| crystal | symmetry | system | functional | remark | residual resistivity in the dilute limit (averaged over directions) [μΩ cm per at.%] | residual resistivity in the dilute limit (along a) [μΩ cm per at.%] | residual resistivity in the dilute limit (along c) [μΩ cm per at.%] |
|---|---|---|---|---|---|---|---|
| pentatitanium trisilicide (Ti₅Si₃) | P6₃/mcm | C on Si's site near Si on Ti's site, replacing one 4d Ti atom | r²SCAN + defect scattering theory | not checked against measurements; only the initial slope, as a whole at.% may add far less; probably only metastable against splitting into two defects | 110 | 128 | 74.6 |